P21/c ZrO2 with 6.25% of the cations replaced by La and 6.25% by Nb, clamped to the polar phase's (001) plane at 0% biaxial strain, in its own lowest orientation, one quasi-random Zr28La2Nb2O64 cell by r2SCAN+rVV10 → density 5.942 g/cm^3, ω_eff of the polar phonons 331 cm^-1
Al5 W1 in P6_322, randomly placed W vacancies, 6.2 per 100 lattice sites, or 38% of the W sites by DFT (PBEsol) → density 4.53 g/cm^3, volumetric strain with respect to the ideal crystal with an equal number of sites (error bar of at least 0.5 percentage points) 0.9 %
amorphous phase of Ir45Ta55, without spin by PBEsol on rescaled r2SCAN cells (remark: not checked against measurements; a learned potential made the glass) → density 18.66 g/cm^3
Al3 Ru2 in I4/mmm, randomly placed Ru vacancies, 6.0 per 100 lattice sites, or 15% of the Ru sites by DFT (PBEsol) → density 6.28 g/cm^3, volumetric strain with respect to the ideal crystal with an equal number of sites (error bar of at least 0.5 percentage points) -0.8 %
P42/nmc-phase Hf0.5Zr0.5O2 with 6.25% Y and 6.25% Ga cation substitution, compensated by vacancies on 3.12% of the O sites, stress-free, one quasi-random Hf14Zr14Y2Ga2O62 cell by r2SCAN+rVV10 (remark: the tetragonal cell is distorted, and is tetragonal only on average) → density 7.936 g/cm^3
cobalt metal in P6_3/mmc, randomly placed interstitial C atoms, 6.2 per 100 lattice sites, begun with parallel moments by DFT (PBEsol) → density 9.24 g/cm^3, volumetric strain with respect to the ideal crystal with an equal number of sites (error bar of at least 0.5 percentage points) 3.8 %
bulk solid MoOF4, chain structure, space group P21/c, 8 formula units per primitive cell by rev-vdW-DF2 → density 3.412 g/cm^3, unit-cell length along the unique axis 17.022 Å, lowest Γ-point optical phonon wavenumber 19 cm^-1
Hf0.5Zr0.5O2:Si (6.25 cat%) in the monoclinic P21/c phase, clamped to the polar phase's (001) plane at -1% biaxial strain, in its own lowest orientation, one quasi-random Hf15Zr15Si2O64 cell by r2SCAN+rVV10 (remark: the monoclinic phase is strongly distorted) → density 7.715 g/cm^3, ω_eff of the polar phonons 345 cm^-1
solid Ti(C5Me5)(C3H3N2)3 (C3H3N2 has SMILES c1cn[n-]c1), molecular crystal, space group C2/c, 4 formula units per primitive cell by rev-vdW-DF2 → density 1.382 g/cm^3, unit-cell length along the unique axis 13.142 Å
solid Zn(tmeda)(C3H9SiTe)2 (C3H9SiTe has SMILES C[Si](C)(C)[Te-]), molecular crystal, space group P21/c, 4 formula units per primitive cell, an ordered model of a disordered crystal by rev-vdW-DF2 → density 1.684 g/cm^3, unit-cell length along the unique axis 14.655 Å
wurtzite Al0.83Sc0.17N with Lu on 16.7% of the cation sites, stress-free, one quasi-random Al32Sc8Lu8N48 cell by r2SCAN+rVV10 → density 4.819 g/cm^3, effective frequency of polar phonons polarised perpendicular to c 594 cm^-1, effective polar phonon frequency along c 492 cm^-1
Ca-Zr co-doped wurtzite Al0.75Sc0.25N with 4.17% Ca and 4.17% Zr on the cation sites, stress-free, one quasi-random Al32Sc12Zr2Ca2N48 cell by r2SCAN+rVV10 → density 3.470 g/cm^3, effective frequency of polar phonons polarised perpendicular to c 599 cm^-1, effective polar phonon frequency along c 488 cm^-1
P21/c-phase ZrO2 with an uncompensated oxygen-vacancy concentration of 3.12% of oxygen sites, clamped to the polar phase's (111) plane at +2% biaxial strain, in its own lowest orientation, Zr32O62 cell by r2SCAN+rVV10 → density 6.001 g/cm^3, ω_eff of the polar phonons 344 cm^-1
tetragonal (P42/nmc) ZrO2 with La on 6.25% of the cation sites, Ga on 6.25% of the cation sites and compensating vacancies on 3.12% of the O sites, stress-free, one quasi-random Zr28La2Ga2O62 cell by r2SCAN+rVV10 (remark: the tetragonal cell is distorted, and is tetragonal only on average) → density 6.028 g/cm^3, ω_eff of the polar phonons 258 cm^-1
polar orthorhombic (Pca21) HfO2 with Si on 6.25% of the cation sites, (111) film at +1% biaxial strain, one quasi-random Hf30Si2O64 cell by r2SCAN+rVV10 → density 10.032 g/cm^3, ω_eff of the polar phonons 282 cm^-1
monoclinic (P21/c) ZrO2 with Gd on 3.12% of the cation sites, Sc on 3.12% of the cation sites and compensating vacancies on 1.56% of the O sites, stress-free, one quasi-random Zr30GdScO63 cell by r2SCAN+rVV10 → density 5.817 g/cm^3, ω_eff of the polar phonons 345 cm^-1